{"formula": "triclinic Zn5CdS2Se4", "sg": "P1, No. 1", "case": "substitutional Ag on the Zn site (Ag(Zn)) (site 5 of 5), sublattice concentration 1/10", "xc": "DFT (r2SCAN)", "substitution energy [eV]": 2.16}
{"formula": "tetragonal Al4Ga2PdLa", "sg": "P4/mmm, No. 123", "case": "substitutional Cu on the Pd site (Cu(Pd)), sublattice concentration 1/4", "xc": "DFT (r2SCAN)", "substitution energy [eV]": 1.79}
{"formula": "monoclinic ReI3", "sg": "P21/m, No. 11", "case": "substitutional S on the I site (S(I)) (site 3 of 6), sublattice concentration 1/18", "xc": "hybrid DFT (HSE06)", "remark": "doubtful: it includes the strain energy of another functional's geometry", "substitution energy [eV]": 1.01}
{"formula": "hexagonal BaSi2", "sg": "P6/mmm, No. 191", "case": "substitutional Eu on the Ba site (Eu(Ba)), sublattice concentration 1/12", "xc": "DFT (PBEsol)", "substitution energy [eV]": -0.14}
{"formula": "monoclinic Pb5Mg3S7Se", "sg": "Cm, No. 8", "case": "substitutional Cl on the S site (Cl(S)) (site 7 of 7), sublattice concentration 1/21", "xc": "PET-OMat-S (machine-learned potential)", "substitution energy [eV]": -0.71}
{"formula": "tetragonal Mo3Nb2Ti", "sg": "P4/mmm, No. 123", "case": "substitutional Cr on the Nb site (Cr(Nb)), sublattice concentration 1/8", "xc": "optB88-vdW", "remark": "doubtful: it includes the strain energy of another functional's geometry", "substitution energy [eV]": 0.58}
{"formula": "tetragonal Ga2In2Mg", "sg": "P4/mbm, No. 127", "case": "substitutional Tl on the In site (Tl(In)), sublattice concentration 1/12", "xc": "MACE-MPA-0 (machine-learned potential)", "substitution energy [eV]": 0.14}
{"formula": "monoclinic AlY2LaC", "sg": "P2/m, No. 10", "case": "substitutional Zr on the La site (Zr(La)), sublattice concentration 1/6", "xc": "DFT (PBEsol)", "substitution energy [eV]": -0.70}
{"formula": "monoclinic Pt2VSe4Te2", "sg": "C2/m, No. 12", "case": "substitutional I on the Te site (I(Te)), sublattice concentration 1/6", "xc": "DFT (r2SCAN)", "remark": "doubtful: it includes the strain energy of another functional's geometry", "substitution energy [eV]": -0.03}
{"formula": "hexagonal SiO2", "sg": "P6322, No. 182", "case": "substitutional H on the O site (H(O)) (site 1 of 2), sublattice concentration 1/24", "xc": "DFT (PBEsol)", "substitution energy [eV]": 6.64}
{"formula": "tetragonal Co8Si", "sg": "I4/mmm, No. 139", "case": "substitutional Zn on the Co site (Zn(Co)) (next to 11 Co and 1 Si), sublattice concentration 1/24", "xc": "DFT (r2SCAN)", "substitution energy [eV]": 0.32}
{"formula": "NaScIn2Cl6", "sg": "R3", "case": "Mg substituting for In (site 2 of 2), 1 in 8", "xc": "DFT (r2SCAN)", "substitution energy [eV]": -0.32}